crystal & system & functional & remark & result \\
\hline
amorphous In-Ga-Zn-O (In:Ga:Zn = 1:3:6) & O atom (bonded to 1 In and 3 Zn; 2.86 Å from the defect) at an O vacancy holding two H (charge +2; as one H on metal and a hydroxyl; the missing O was bonded to 4 Zn; nearest metals Zn at 1.8 Å, Zn at 2.1 Å, Zn at 2.7 Å, Zn at 2.9 Å and Ga at 3.5 Å) & r2SCAN & not checked against measurements; a learned potential made the glass; without the cell's charged background, about 0.2 eV higher per unit of positive charge; with the core hole its sign may differ & initial-state O 1s core-level shift (CLS) from the mean O binding energy in the defect-free film -0.21 eV; initial-state O 1s core-level shift (CLS) from the same atom's binding energy in the pristine structure 0.28 eV \\
reconstructed β-Si3N4(0001) without any termination & one impact of a neutral 5 eV H atom, incident along the normal, aimed at a point 0.1 Å from the highest Si atom, on a line that passes 0.10 Å from Si 0.6 Å below the top and 1.66 Å from N at the top, slab at 0 K, at the moment of the greatest force on the projectile & HSE06 on r2SCAN geometries & not checked against measurements; one trajectory, not a mean & E_pot − E_pot(slab at rest, projectile at ∞) 5.11 eV \\
Si vacancy with added 3 H near the interface of SiO2 on the polar faces of 4H-SiC & 0.7 Å deep in 4H-SiC, interface 1, Si-face (0001) 4H-SiC/SiO2 & HSE06 & one site in one model; one charge is only metastable; this method missed its lab check & E(+1/0) − E_V in terms of the 4H-SiC valence band edge -0.05 eV \\
monoclinic hafnium(IV) oxide & Sr–W complex (Sr_{Hf}–W_{Hf}), charge -2, spin 1, about C1 symmetry, nucleus: W with 7 O at 1.95 to 2.24 Å, part of the defect and with the most spin & DD-PBE0 on HSE06 geometries & transition-metal guests' couplings missed their lab check; much of the isotropic part may be the PAW potential's error; the PAW potential made test molecules' isotropic parts too large; the orbital term is left out, and may be large; the isotropic part lacks core polarization & ¹⁸³W Fermi contact coupling a_iso -196 MHz \\